Relaxed structures from a DFT study of a free-standing (-101) film of 8 cation layers cut from monoclinic (P21/c) Hf0.5Zr0.5O2; Hf and Zr in alternate planes, bare

They can include metastable forms, forms that only their symmetry keeps from distorting, and reference structures, such as a clean host or a free molecule. Many lattices were held, and may come from another functional. Learned potentials proposed many of the starting structures, and made any amorphous part.

A film (8 Hf, 32 O and 8 Zr atoms), relaxed in r2SCAN+rVV10:
48
Lattice="5.2088 0 0 0 6.7262 0 0 0 29.2" pbc="T T F"
O 5.132 2.784 7.01
O 1.251 5.893 7.67
O 3.991 6.202 7.948
Hf 0.164 1.045 7.974
Zr 5.165 4.443 8.115
O 2.031 1.335 8.704
Zr 2.484 6.021 9.425
O 4.682 1.87 9.579
O 1.404 4.049 9.555
O 3.872 4.376 9.783
Hf 2.793 2.518 10.145
O 0.614 6.217 10.518
O 3.099 0.491 10.964
Hf 0.197 4.317 11.441
O 1.255 2.389 11.57
Zr 4.971 0.836 11.837
O 3.945 2.841 11.913
O 1.829 4.587 12.61
O 4.454 5.587 12.669
Zr 2.382 2.575 13.416
O 1.306 0.62 13.47
O 3.84 1.062 13.778
Hf 2.782 5.878 13.882
O 0.697 2.817 14.567
O 3.302 3.915 14.633
Hf 0.178 0.854 15.32
O 1.236 5.671 15.424
O 3.91 6.113 15.731
Zr 4.986 4.158 15.785
O 1.85 1.146 16.533
O 4.435 2.146 16.592
O 1.341 3.891 17.287
Zr 2.366 5.897 17.365
O 3.859 4.343 17.631
Hf 2.802 2.415 17.76
O 0.494 6.242 18.235
O 3.219 0.514 18.684
Hf 0.188 4.213 19.054
O 1.269 2.356 19.419
O 4.009 2.683 19.647
O 2.077 4.863 19.621
Zr 5.09 0.71 19.777
O 4.636 5.396 20.496
Zr 2.561 2.287 21.087
Hf 2.769 5.686 21.226
O 1.386 0.528 21.254
O 3.856 0.838 21.532
O 2.53 3.947 22.19

A film (8 Hf, 32 O and 8 Zr atoms), relaxed in r2SCAN+rVV10:
48
Lattice="5.2088 0 0 0 6.7262 0 0 0 29.4" pbc="T T F"
O 5.127 2.785 7.001
O 1.25 5.895 7.656
O 3.989 6.205 7.932
Hf 0.162 1.047 7.963
Zr 5.163 4.446 8.101
O 2.031 1.338 8.688
Zr 2.482 6.022 9.408
O 1.401 4.049 9.541
O 4.682 1.87 9.57
O 3.869 4.376 9.767
Hf 2.79 2.518 10.132
O 0.612 6.218 10.5
O 3.095 0.492 10.947
Hf 0.195 4.317 11.424
O 1.254 2.389 11.558
Zr 4.967 0.837 11.818
O 3.943 2.843 11.9
O 1.826 4.586 12.595
O 4.448 5.59 12.644
Zr 2.379 2.576 13.405
O 1.303 0.618 13.457
O 3.835 1.06 13.759
Hf 2.784 5.871 13.862
O 0.706 2.82 14.572
O 3.312 3.917 14.614
Hf 0.174 0.855 15.296
O 1.231 5.651 15.409
O 3.921 6.102 15.714
Zr 4.975 4.137 15.81
O 1.815 1.124 16.535
O 4.403 2.139 16.558
O 1.337 3.874 17.331
Zr 2.366 5.88 17.303
O 3.837 4.332 17.66
Hf 2.794 2.372 17.786
O 0.616 6.14 18.379
O 3.276 0.441 18.605
Hf 0.188 4.155 19.113
O 1.245 2.239 19.389
O 3.984 2.634 19.654
Zr 5.059 0.66 19.847
O 1.981 4.557 20.002
O 4.541 5.362 20.516
Zr 2.524 2.355 21.122
O 1.373 0.5 21.307
Hf 2.763 5.648 21.407
O 3.816 0.859 21.556
O 2.683 3.894 22.399
